DFT results

With r²SCAN+rVV10, we obtain for the reaction Si-O + HF → Si-F + H-O of one molecule with one Si-O bond in porous organosilicate glass (SiCOH) with a CH3:Si ratio of 2:3 (Si₂₇C₁₈O₄₅H₅₄ model) (one typical bond, r = 1.62 Å, θ(Si–O–Si) = 139°, nearest neighbors of attacked Si: 3 O and 1 C, of leaving O: 2 Si) (remark: the glass is a bond-switching model) a zero-point correction to the energy of the molecule beside the bond before it reacts (relative to the free gas and the empty glass) of 0.07 eV and a zero-point correction to the reaction energy (from the free gas and the empty glass) of 0.09 eV.